| crystal | system | method | remark | shift in the O K-edge absorption threshold with respect to the same atom without the defect [eV] | E$_{centroid}$(with defect) − E$_{centroid}$(without defect) for the same atom's O K-edge absorption [eV] |
|---|---|---|---|---|---|
| amorphous In-Ga-O with In:Ga = 1:2 | O atom (neighbours Ga at 1.78 Å (which has 4 O), Ga at 1.79 Å (4 O); 3.12 Å from the defect) at an O vacancy (charge +2; the missing O was bonded to 2 In and 1 Ga; nearest metals In at 2.2 Å, In at 2.3 Å, Ga at 2.8 Å, Ga at 3.3 Å and Ga at 3.5 Å) | LAK with a full core hole on r2SCAN geometries | such values missed their lab check; a learned potential made the glass; includes a lasting rearrangement of the glass | -1.60 | -0.41 |
| amorphous In-Zn-O with In:Zn = 1:1 | O atom (of a hydroxyl; neighbours In at 2.13 Å (which has 6 O), In at 2.24 Å (6 O); H at 0.975 Å; 0.98 Å from the defect) at interstitial H (charge +1; as a hydroxyl; nearest metals In at 2.6 Å, In at 2.6 Å, In at 2.8 Å, Zn at 2.9 Å and Zn at 3.1 Å) | LAK with a full core hole on r2SCAN geometries | such values missed their lab check; a learned potential made the glass | 1.92 | 0.74 |
| amorphous In-Ga-Zn oxide (In:Ga:Zn = 1:1:2) | O atom (of a hydroxyl; neighbours Zn at 1.98 Å (which has 5 O), Zn at 2.05 Å (4 O), In at 2.33 Å (6 O); H at 1.002 Å; 1.0 Å from the defect) at interstitial H (charge +1; as a hydroxyl; nearest metals Zn at 2.2 Å, Zn at 2.4 Å, Zn at 2.5 Å, Ga at 2.5 Å and In at 2.7 Å) | r2SCAN with a full core hole | such values missed their lab check; a learned potential made the glass | 1.79 | 0.73 |
| amorphous In-Ga-O with In:Ga = 1:1 | O atom (neighbours Ga at 1.88 Å (which has 4 O), Ga at 1.98 Å (5 O), In at 2.20 Å (5 O), In at 2.61 Å (5 O); 2.25 Å from the defect) at an O vacancy (charge 0; the missing O was bonded to 3 In and 1 Ga; nearest metals In at 1.7 Å, In at 2.0 Å, In at 2.4 Å, Ga at 2.4 Å and Ga at 3.4 Å) | r2SCAN with half a core hole | such values missed their lab check; a learned potential made the glass | -0.58 | -0.69 |
| In-Ga-Zn oxide (amorphous, 2:1:3 metal atomic ratio) | O atom (neighbours Ga at 1.89 Å (which has 4 O), Zn at 1.96 Å (4 O), Zn at 2.07 Å (4 O), In at 2.38 Å (3 O); 3.18 Å from the defect) at an O vacancy (charge 0; the missing O was bonded to 2 In and 2 Zn; nearest metals In at 1.6 Å, Zn at 1.8 Å, In at 2.3 Å, Zn at 2.5 Å and Zn at 3.4 Å) | r2SCAN with half a core hole | such values missed their lab check; a learned potential made the glass | -0.31 | -0.06 |
| amorphous In-Ga-Zn oxide (In:Ga:Zn = 2:1:1) | O atom (neighbours Ga at 1.93 Å (which has 5 O), Zn at 1.98 Å (4 O), In at 2.25 Å (5 O), In at 2.37 Å (5 O); 2.55 Å from the defect) at an O vacancy (charge 0; the missing O was bonded to 1 In, 1 Ga and 1 Zn; nearest metals Ga at 1.4 Å, In at 1.8 Å, Zn at 2.0 Å, In at 3.6 Å and In at 3.8 Å) | LAK with a full core hole on r2SCAN geometries | such values missed their lab check; a learned potential made the glass | -0.20 | -0.02 |
| amorphous InGaZnO4 (cooled at 3 K/ps) | O atom (neighbours Zn at 2.13 Å (which has 4 O), In at 2.16 Å (5 O), In at 2.16 Å (4 O), In at 2.28 Å (5 O); 2.83 Å from the defect) at an O vacancy (charge +2; the missing O was bonded to 3 In; nearest metals In at 2.2 Å, In at 2.3 Å, In at 2.4 Å, Zn at 2.8 Å and Ga at 3.4 Å) | LAK with a full core hole on r2SCAN geometries | such values missed their lab check; a learned potential made the glass; includes a lasting rearrangement of the glass | -0.16 | -0.17 |
| amorphous In-Zn-O with In:Zn = 1:2 | O atom (neighbours Zn at 2.02 Å (which has 4 O), Zn at 2.06 Å (4 O), Zn at 2.09 Å (4 O), In at 2.12 Å (5 O); 2.34 Å from the defect) at an O vacancy (charge +2; the missing O was bonded to 3 In and 2 Zn; nearest metals Zn at 2.2 Å, In at 2.4 Å, In at 2.4 Å, Zn at 2.4 Å and In at 2.6 Å) | r2SCAN with a full core hole | such values missed their lab check; a learned potential made the glass | 0.34 | -0.25 |
| In-Ga-Zn oxide (amorphous, 1:3:6 metal atomic ratio) | O atom (neighbours Ga at 1.84 Å (which has 4 O), Zn at 1.84 Å (3 O), Ga at 1.87 Å (4 O); 3.2 Å from the defect) at an O vacancy (charge +2; the missing O was bonded to 2 Ga and 1 Zn; nearest metals Ga at 1.8 Å, Zn at 1.9 Å, Ga at 2.7 Å, In at 3.1 Å and Zn at 3.1 Å) | LAK with a full core hole on r2SCAN geometries | such values missed their lab check; a learned potential made the glass | -0.15 | 0.13 |
| amorphous Ga-Zn oxide (Ga:Zn = 5:1) | O atom (neighbours Ga at 1.87 Å (which has 4 O), Ga at 1.92 Å (4 O), Ga at 1.92 Å (4 O); 2.08 Å from the defect) at an O vacancy (charge +2; the missing O was bonded to 4 Ga; nearest metals Ga at 2.0 Å, Ga at 2.1 Å, Ga at 2.3 Å, Ga at 2.4 Å and Ga at 3.6 Å) | r2SCAN with a full core hole | such values missed their lab check; a learned potential made the glass | 0.24 | -0.49 |
| In-Ga-Zn oxide (amorphous, 3:1:2 metal atomic ratio) | O atom (neighbours Zn at 2.05 Å (which has 4 O), In at 2.08 Å (5 O), In at 2.13 Å (5 O), Zn at 2.21 Å (4 O); 2.48 Å from the defect) at an O vacancy (charge +2; the missing O was bonded to 2 In and 1 Zn; nearest metals Zn at 2.2 Å, In at 2.3 Å, In at 2.4 Å, Zn at 2.7 Å and In at 3.0 Å) | r2SCAN with a full core hole | such values missed their lab check; a learned potential made the glass; includes a lasting rearrangement of the glass | -0.08 | -0.12 |
| In-Ga-Zn oxide (amorphous, 5:1:6 metal atomic ratio) | O atom (neighbours Zn at 1.88 Å (which has 3 O), In at 2.06 Å (4 O), In at 2.12 Å (5 O); 2.43 Å from the defect) at an O vacancy (charge +2; the missing O was bonded to 3 In and 1 Ga; nearest metals In at 2.4 Å, In at 2.5 Å, Ga at 2.6 Å, In at 2.8 Å and Zn at 3.4 Å) | LAK with a full core hole on r2SCAN geometries | such values missed their lab check; a learned potential made the glass | -0.14 | -0.26 |
| amorphous In-Ga-O with In:Ga = 1:5 | O atom (neighbours Ga at 1.88 Å (which has 5 O), Ga at 1.89 Å (5 O), Ga at 1.98 Å (4 O); 2.93 Å from the defect) at an O vacancy (charge 0; the missing O was bonded to 3 Ga; nearest metals Ga at 1.4 Å, Ga at 1.7 Å, Ga at 2.8 Å, Ga at 3.1 Å and Ga at 3.3 Å) | LAK with a full core hole on r2SCAN geometries | such values missed their lab check; a learned potential made the glass; includes a lasting rearrangement of the glass | -0.75 | 0.09 |
| amorphous In-Zn-O with In:Zn = 1:3 | O atom (neighbours Zn at 1.91 Å (which has 3 O), Zn at 1.98 Å (4 O), Zn at 2.10 Å (4 O), In at 2.36 Å (5 O); 2.61 Å from the defect) at an O vacancy (charge 0; the missing O was bonded to 2 In and 2 Zn; nearest metals Zn at 1.8 Å, In at 2.2 Å, In at 2.2 Å, Zn at 2.4 Å and Zn at 3.1 Å) | LAK with a full core hole on r2SCAN geometries | such values missed their lab check; a learned potential made the glass; it may ionize in a larger cell | -0.33 | -0.02 |
| amorphous In-Ga oxide (In:Ga = 3:1) | O atom (neighbours Ga at 1.96 Å (which has 4 O), Ga at 1.97 Å (4 O), In at 2.17 Å (4 O); 2.24 Å from the defect) at an O vacancy (charge +2; the missing O was bonded to 3 In and 1 Ga; nearest metals Ga at 2.0 Å, In at 2.3 Å, In at 2.7 Å, In at 2.8 Å and In at 3.1 Å) | r2SCAN with a full core hole | such values missed their lab check; a learned potential made the glass | 0.37 | 0.11 |
| amorphous In-Zn-O with In:Zn = 2:1 | O atom (neighbours Zn at 1.98 Å (which has 4 O), Zn at 2.00 Å (4 O), Zn at 2.16 Å (4 O), In at 2.20 Å (5 O); 1.61 Å from the defect) at an O vacancy (charge +2; the missing O was bonded to 1 In and 3 Zn; nearest metals Zn at 1.8 Å, Zn at 2.0 Å, In at 2.7 Å, Zn at 2.7 Å and In at 3.3 Å) | LAK with a full core hole on r2SCAN geometries | such values missed their lab check; a learned potential made the glass | 0.42 | -0.33 |
| In-Ga-Zn oxide (amorphous, 1:2:1 metal atomic ratio) | O atom (neighbours Ga at 1.89 Å (which has 4 O), Ga at 1.94 Å (5 O), Ga at 1.95 Å (4 O); 3.29 Å from the defect) at an O vacancy (charge +2; the missing O was bonded to 1 In and 2 Ga; nearest metals Ga at 2.1 Å, Ga at 2.3 Å, In at 3.2 Å, In at 3.4 Å and Ga at 3.5 Å) | LAK with a full core hole on r2SCAN geometries | such values missed their lab check; a learned potential made the glass; the structure isn't a minimum in HSE06; includes a lasting rearrangement of the glass | 0.27 | 0.11 |
| amorphous In-Ga-Zn oxide (In:Ga:Zn = 2:1:2) | O atom (neighbours Ga at 1.84 Å (which has 4 O), Zn at 1.87 Å (3 O), Zn at 1.91 Å (4 O); 3.33 Å from the defect) at an O vacancy (charge 0; the missing O was bonded to 2 In and 1 Zn; nearest metals In at 1.9 Å, Zn at 2.3 Å, Zn at 2.6 Å, In at 2.7 Å and Zn at 3.2 Å) | r2SCAN with half a core hole | such values missed their lab check; a learned potential made the glass; it may ionize in a larger cell | -0.10 | 0.39 |
| amorphous Ga-Zn-O with Ga:Zn = 1:5 | O atom (neighbours Zn at 1.79 Å (which has 3 O), Zn at 1.91 Å (4 O), Zn at 1.91 Å (4 O); 3.02 Å from the defect) at an O vacancy (charge 0; the missing O was bonded to 1 Ga and 2 Zn; nearest metals Ga at 1.5 Å, Zn at 1.5 Å, Zn at 2.2 Å, Zn at 3.2 Å and Zn at 3.6 Å) | r2SCAN with a full core hole | such values missed their lab check; a learned potential made the glass | -0.31 | 0.21 |
| In-Ga-Zn oxide (amorphous, 5:1:3 metal atomic ratio) | O atom (neighbours Zn at 1.92 Å (which has 4 O), In at 2.06 Å (5 O), In at 2.18 Å (5 O), In at 2.59 Å (4 O); 3.6 Å from the defect) at an O vacancy (charge 0; the missing O was bonded to 2 In, 1 Ga and 1 Zn; nearest metals In at 1.7 Å, In at 1.9 Å, Zn at 2.6 Å, Ga at 3.2 Å and Ga at 3.3 Å) | r2SCAN with half a core hole | such values missed their lab check; a learned potential made the glass | -0.92 | 0.10 |
| amorphous Ga-Zn-O with Ga:Zn = 1:1 | O atom (of a hydroxyl; neighbours Ga at 1.88 Å (which has 4 O), Zn at 2.07 Å (5 O), Zn at 2.27 Å (5 O); H at 1.001 Å; 1.0 Å from the defect) at interstitial H (charge +1; as a hydroxyl; nearest metals Ga at 2.2 Å, Zn at 2.4 Å, Zn at 2.5 Å, Zn at 2.6 Å and Ga at 2.7 Å) | r2SCAN with half a core hole | such values missed their lab check; a learned potential made the glass | 1.97 | 1.24 |
| amorphous In-Ga-Zn oxide (In:Ga:Zn = 4:1:1) | O atom (neighbours In at 2.10 Å (which has 6 O), In at 2.13 Å (6 O), In at 2.18 Å (5 O), In at 2.39 Å (4 O); 3.07 Å from the defect) at an O vacancy (charge 0; the missing O was bonded to 4 In; nearest metals In at 1.9 Å, In at 2.2 Å, In at 2.3 Å, In at 2.7 Å and In at 3.9 Å) | LAK with a full core hole on r2SCAN geometries | such values missed their lab check; a learned potential made the glass | -0.88 | -0.06 |
| amorphous Ga-Zn-O with Ga:Zn = 2:1 | O atom (neighbours Ga at 1.84 Å (which has 4 O), Ga at 1.87 Å (5 O), Zn at 2.08 Å (4 O), Zn at 2.17 Å (5 O); 2.47 Å from the defect) at an O vacancy (charge +2; the missing O was bonded to 3 Ga; nearest metals Ga at 2.4 Å, Ga at 2.5 Å, Ga at 2.6 Å, Ga at 2.8 Å and Zn at 3.0 Å) | r2SCAN with half a core hole | such values missed their lab check; a learned potential made the glass; includes a lasting rearrangement of the glass | 0.39 | -0.16 |
| In-Ga-Zn oxide (amorphous, 3:2:1 metal atomic ratio) | O atom (neighbours Ga at 1.86 Å (which has 4 O), Ga at 1.94 Å (5 O), Zn at 2.05 Å (5 O), In at 2.36 Å (6 O); 2.26 Å from the defect) at an O vacancy (charge +2; the missing O was bonded to 1 In, 2 Ga and 1 Zn; nearest metals In at 2.3 Å, Ga at 2.3 Å, Ga at 2.4 Å, Zn at 2.9 Å and Ga at 3.0 Å) | LAK with a full core hole on r2SCAN geometries | such values missed their lab check; a learned potential made the glass | -0.38 | -0.05 |